{"compound": "Sn3InRh2", "space_group": "Cmmm", "method": "r2SCAN meta-GGA", "average volume per atom [A^3/atom]": 19.7}
{"compound": "AlZr3N", "space_group": "Cmcm", "method": "r2SCAN meta-GGA", "average volume per atom [A^3/atom]": 17.5}
{"compound": "ZnCu4Rh", "space_group": "Cmmm", "method": "r2SCAN meta-GGA", "average volume per atom [A^3/atom]": 12.2}
{"compound": "PtNa2", "space_group": "P6/mmm", "method": "DFT (PBE)", "average volume per atom [A^3/atom]": 19.4}